ferroelectric orthorhombic hafnium dioxide, Ta_Hf-Y_Hf complex, charge -1, spin 1/2, about C1 symmetry, nucleus: Ta with 7 O at 1.95 to 2.29 Å, part of the defect and with the most spin / DFT-HSE06 (remark: the electron may be partly the host's own) / spin density integrated over the atom's Voronoi cell 0.711 electrons / s contribution to the site's PAW-sphere spin magnetisation 0.086 electrons / spin-up minus spin-down p occupation in the atom's PAW sphere 0.001 electrons / d-projected spin magnetization within the atom's PAW sphere 0.705 electrons / f-orbital spin population in the atom's PAW sphere 0.001 electrons
B1 magnesium monoxide, N_O-Ti_Mg complex, charge +2, spin 1/2, about C2v symmetry, nucleus: N with 1 Ti at 2.00 Å and 5 Mg at 2.18 to 2.25 Å, part of the defect and with the most spin / r2SCAN on HSE06 geometries (remark: in a test radical the isotropic part was over 25% off the all-electron value) / ¹⁴N isotropic hyperfine coupling constant 33.3 MHz / axial part b of the ¹⁴N hyperfine interaction (A∥ = a_iso + 2b) 32.9 MHz
hafnium zirconate (HfZrO4) (P21, no. 4), Be_Hf defect, chemically ordered alloy / DFT-r2SCAN (remark: this charge state isn't settled) / shortest Be–O bond length, q = +4 1.60 Å / displacement of Be from the lattice site in charge state +4 0.84 Å / shortest Be–O bond length, q = +2 1.67 Å / displacement of Be from the lattice site in charge state +2 0.73 Å / shortest Be–O bond length, q = +1 1.60 Å / displacement of Be from the lattice site in charge state +1 0.95 Å
clean TiN(100) surface, surface Ti atom (bonded to 5 N, and to C of the adsorbate; 0.1 Å above the adsorbate-free surface's top heavy atom; one of 2 alike) beside the adsorbed product of the step AlMe2* → AlMe* + Me* (earlier: AlMe3 monomer dissociates at its bond to Me), adsorbed at a surface density of 0.86 × 10¹⁴ per cm² / PBEsol ΔSCF on r2SCAN+rVV10 geometries (remark: its lab check passed, but had no case like this; the program warned about the relaxation's electronic state; the product may have lower forms) / binding energy offset of the titanium 2p3/2 photoemission peak from the substrate's own peak 0.26 eV
transition state of the gas-phase protolysis SiH3N(CH3)2 + CH3C(O)OH → SiH2(N(CH3)2)(OC(CH3)(O)) + H2, on the singlet surface / ωB97X-D3(BJ) / interatomic distance of the nascent H-H bond 1.06 Å / Mayer bond order of the forming H-H bond 0.38
Ga-Zn-O in the amorphous phase (Ga:Zn at. ratio 1:1), O atom (bonded to 2 Ga and 1 Zn; 2.84 Å from the defect) at an O vacancy (charge 0; the missing O was bonded to 2 Ga and 1 Zn; nearest metals Ga at 1.5 Å, Ga at 1.6 Å, Zn at 2.3 Å, Zn at 3.3 Å and Ga at 3.6 Å) / DFT-r2SCAN (remark: such values missed their lab check; a learned potential made the glass) / ¹⁷O quadrupolar coupling constant C_Q 4.01 MHz / EFG tensor asymmetry 0.54
TiRu (Pm-3m, no. 221), dissolved Cd, element-rich limits at μi = μi(pure element) or where a vacancy formation energy reaches zero, other compounds neglected / RPBE on r2SCAN geometries (remark: the same calculation in r2SCAN missed its lab check; this route is in doubt) / equilibrium activation energy for diffusion by the Ru vacancy mechanism, relative to its most stable site (Ru-rich limit) 8.22 eV / Q (V_Ru mechanism, equilibrium, Ti-rich, from the most stable site) 4.70 eV
CH3CH2O adsorbed on Ir(111) precovered with 1.9 hfac per nm², 1.61 nm² cell, hfac: hexafluoroacetylacetonate / rev-vdW-DF2 (remark: this method missed its lab check on clean surfaces) / formation energy referenced to gas-phase CH4, H2O and H2 1.56 eV
Mg3CdTe4 (P-43m), Re on Cd's site, an ordered alloy / DD-RSH-CAM / shortest Re–Te bond length, q = +2 2.61 Å / displacement of Re from the lattice site in charge state +2 0.08 Å / shortest Re–Te bond length, q = 0 2.79 Å / displacement of Re from the lattice site in charge state 0 0.00 Å
zinc-blende SiGe (F-43m), Sn on Ge's site next to a vacancy of Si, an ordered alloy, charge +1, spin 1/2, about Cs symmetry, nucleus: Si with 3 Ge at 2.39 to 2.44 Å and 1 Sn at 2.68 Å, 5.86 Å from the atom with the most spin / DD-PBE0 on HSE06 geometries (remark: sensitive to the k-mesh; the isotropic part lacks core polarization) / ²⁹Si isotropic hyperfine coupling constant -44.5 MHz / A_dip(²⁹Si) (A∥ = A_iso + 2A_dip) -8.08 MHz
gaseous SiF3(OH), name: trifluoro(hydroxy)silane / G0W0@ωB97X-D3(BJ)//ωB97X-D3(BJ) / EB of occupied level 1 (numbered from the HOMO, degenerate levels grouped) 14.0 eV / EB of occupied level 2 (numbered from the HOMO, degenerate levels grouped) 14.8 eV / EB of occupied level 3 (numbered from the HOMO, degenerate levels grouped) 15.9 eV / EB of occupied level 4 (numbered from the HOMO, degenerate levels grouped) 16.5 eV / EB of occupied level 5 (numbered from the HOMO, degenerate levels grouped) 17.2 eV / EB of occupied level 6 (numbered from the HOMO, degenerate levels grouped) 18.7 eV
transition state of the gas-phase ligand exchange Rh(acac)(cod) + AlCl3 → Rh(cod)Cl + Al(acac)Cl2, singlet path, step 2 of 2; acac: acetylacetonate, cod: 1,5-cyclooctadiene / ωB97X-D3(BJ) / imaginary frequency ν‡ (absolute value) 54 cm⁻¹ / length of the additional Rh-Cl bond between the two reactants 2.96 Å / Mayer bond order (MBO) of the additional Rh–Cl bond linking the reactants 0.19 / Hirshfeld charge of the first reactant fragment 0.32 e
wurtzite aluminium nitride (P63mc, no. 186), Ga_Al-Y_Al complex, charge +1, spin 1/2, about C1 symmetry, nucleus: N with 4 Al at 1.85 to 1.91 Å, 2.79 Å from the atom with the most spin / r2SCAN on HSE06 geometries / ¹⁴N nuclear quadrupole coupling constant 0.22 MHz / spin density integrated over the atom's Voronoi cell 0.071 electrons
gas-phase dissociative electron ionization of WOCl4(py) with loss of Cl⁺, leaving neutral WOCl3(py) and 2 outgoing electrons, py: pyridine / B2GP-PLYP-D3(BJ)//ωB97X-D3(BJ) (remark: not checked against measurements) / thermochemical threshold at 0 K 15.47 eV
the reaction Ni(tmeda)Cl2* + Al(C2H5)2* → Ni(tmeda)Cl* + Al(C2H5)2Cl* on Al-terminated Ni2Al3(10-11), tmeda: tetramethylethylenediamine / rev-vdW-DF2 (remark: this method puts whole depositions too far uphill) / reaction energy at infinite separation of the adsorbed species -0.45 eV
the gas-phase ligand exchange MoO(CH3)2Cl2 + Al(CH3)3 → MoO(CH3)3Cl + Al(CH3)2Cl / transition-state theory with Eckart tunneling on ωB97M-V//ωB97X-D3(BJ) (ωB97X-V for some structures) (remark: not checked against measurements; overstated, as the saddle lies below the reactants) / log10 k at 100 °C (high-pressure limit, k in cm³ molecule⁻¹ s⁻¹) -13.1 / log10 k at 200 °C (high-pressure limit, k in cm³ molecule⁻¹ s⁻¹) -13.7 / log10 k at 300 °C (high-pressure limit, k in cm³ molecule⁻¹ s⁻¹) -14.0 / log10 k at 400 °C (high-pressure limit, k in cm³ molecule⁻¹ s⁻¹) -14.3
calcium and titanium co-doped AlN, hexagonal BN-like polymorph with planarity enforced, 16.7% and 16.7% of cation sites respectively, on a wurtzite-phase (0001) template at 0% epitaxial strain, single quasirandom Al32Ca8Ti8N48 supercell / r2SCAN+rVV10 / effective coordination number of Al 3.5 / mean interatomic distance from Al to its bonded neighbors 1.852 Å / effective coordination number of Ca 4.6 / mean interatomic distance from Ca to its bonded neighbors 2.191 Å / effective coordination number of Ti 3.8 / mean interatomic distance from Ti to its bonded neighbors 1.909 Å
antiferrodistortive strontium titanium oxide, Zn_Ti defect, total magnetic moment 1 μB for q = -1 and 0 μB for q = -2 / DFT-HSE06 (remark: one charge is never the lowest (negative U); depends on the cell's size; may include a distortion of the host itself; such values missed their lab check) / 1D effective phonon energy ħΩ, charge -1, -1/-2 CCD 27 meV / Franck–Condon relaxation energy in charge state -2 after a vertical transition from charge state -1 1.46 eV / Huang–Rhys factor S for relaxation in charge state -2 from the geometry of charge state -1 42 / 1D effective phonon energy ħΩ, charge -2, -1/-2 CCD 30 meV / photoluminescence linewidth at 0 K for recombination of a conduction-band electron with the defect in charge state -1 0.61 eV
c-boron nitride, Cr_B defect, charge state 0, total spin 3/2, approximate point group C2v / DFT-HSE06 / sum of B atomic spin populations 0.18 electrons / sum of Cr atomic spin populations 2.65 electrons / sum of N atomic spin populations 0.16 electrons
amorphous In2O3 capped with amorphous HfO2, O atom (bonded to 1 S at 1.64 Å and 2 Hf at 2.10 to 2.29 Å; bonded to the added S; 1.7 Å into the amorphous HfO2 from the interface) at an O vacancy with added S (charge +2; 2.6 Å into the amorphous HfO2 from the interface) in a stack / DFT-HSE06 (remark: one small model of the interface; includes a wider rearrangement of the stack) / IAO partial charge on O in the ground state -0.71 e
TiAl3 (I4/mmm), Sb migration by the vacancy mechanism, on Al's site, paired with a vacancy of Al / DFT-r2SCAN (remark: this method missed its lab check; an upper bound) / extrinsic diffusion activation energy (fixed vacancy concentration) 0.68 eV
gas-phase ion-pair formation e⁻ + NbCl5(OMe2) → NbCl4(OMe2)⁺ + Cl⁻ + e⁻ / r2SCAN-D4//ωB97X-D3(BJ) (remark: not checked against measurements) / thermochemical threshold at 0 K 6.62 eV
N on O's site in amorphous In-Ga oxide (In:Ga = 1:5), mean over sites / DFT-r2SCAN (remark: a learned potential made the glass; not checked against measurements, and a related check on crystals missed; the sites that gave a value needn't be typical) / reaction energy for filling the oxygen vacancy with ½N2 (charge state +2 → -1, Fermi level at the CBM, negative if favorable) -0.82 eV
Mo(C6H6)* + O* → Mo* + cyclo[CH(O)CHCHCHCHCH]* on Mo(110) / harmonic transition-state theory on rev-vdW-DF2 (remark: this method missed its lab check on barriers; an adsorbate's ring lies on the surface, and has nearly left its metal; only an estimate, as no saddle converged) / log10 of the forward rate constant in s⁻¹ at 200 °C, per site at unit coverages -8.4 / log10 of the forward rate constant in s⁻¹ at 300 °C, per site at unit coverages -4.7 / log10 of the forward rate constant in s⁻¹ at 400 °C, per site at unit coverages -2.1
Ga on Ta's site in amorphous Ta50Si20N30, mean over sites / RPBE on r2SCAN geometries (remark: not checked against measurements; a learned potential made the glass; sites were chosen for an easy hop of the host's atom) / binding energy with an adjacent tantalum vacancy, positive when binding is favorable 0.16 eV
amorphous In-Ga-Zn oxide (In:Ga:Zn = 3:2:1), In atom (bonded to 6 O; 3.16 Å from the defect) at an O vacancy (charge 0; the missing O was bonded to 1 Ga and 3 Zn; nearest metals Zn at 1.6 Å, Ga at 1.7 Å, Zn at 2.3 Å, Zn at 2.5 Å and In at 3.2 Å) / HSE06 on r2SCAN geometries (remark: such values missed their lab check, which had only other elements; a learned potential made the glass) / QCC C_Q for In-115 206 MHz
aluminium arsenide (AlAs) (F-43m, no. 216), strained along the (110) plane normal, no lateral cell relaxation / RPBE / Cauchy stress at 18% tensile strain 13.0 GPa / Cauchy stress at 21% tensile strain 13.6 GPa / Cauchy stress at 24% tensile strain 13.8 GPa / Cauchy stress at 27% tensile strain 13.9 GPa / Cauchy stress at 30% tensile strain 13.6 GPa / Cauchy stress at 33% tensile strain 13.2 GPa
reaction Al(CH3)* → Al* + CH3* on Al/Rh-terminated RhAl(110) precovered with 15.8 Al per nm², in-plane cell area 1.01 nm² / optB88-vdW//rev-vdW-DF2 (remark: this method puts whole depositions too far uphill; the surface itself rearranges) / reaction energy at infinite separation of the adsorbed species 0.23 eV
tetragonal rutile tin(IV) oxide, In_Sn defect, total magnetic moment 2 μB for q = +1 and 1 μB for q = 0 / HISS (remark: this method missed its lab check) / trap level Et − Ev (+/0) 0.94 eV / donor ionization energy (+/0) 3.11 eV
anatase titanium(IV) oxide, Ni_Ti defect, defect charge -1, total spin 1/2, point symmetry close to D2d / DD-PBE0 on HSE06 geometries / sum of Ni atomic spin populations 0.87 electrons / sum of O atomic spin populations 0.07 electrons / sum of Ti atomic spin populations 0.06 electrons
Ga2O3 in the amorphous state, Ga atom (bonded to 5 O at 1.86 to 2.09 Å), non-defective cell, melt-quench realization 6 / HSE06 on r2SCAN geometries (remark: such values missed their lab check; a learned potential made the glass) / NQCC C_Q for Ga-71 -25.9 MHz
amorphous Si2N2O with 1.7 NH2, 3.4 OH and 3.4 NH per nm², after adsorbing 5.1 HF per nm², removal of one surface atom as SiF4(g), 1.18 nm² cell / rev-vdW-DF2//r2SCAN+rVV10 (remark: not checked against measurements; a rebuilt layer, which a real surface needn't reach; an upper bound; one patch of a glass that a learned potential made; the starting surface has a lower form) / lowest removal energy found among the sites, with any ligands supplied by the surface 4.56 eV